Simulation summary

Calculations on InCl₃ adsorbed at the bare (110) facet of NiAl (intact molecule, surface coverage 1.08 nm^-2) with rev-vdW-DF2 yield a shortest interfacial In-Ni bond, adsorbate In to substrate Ni of 2.47 Å.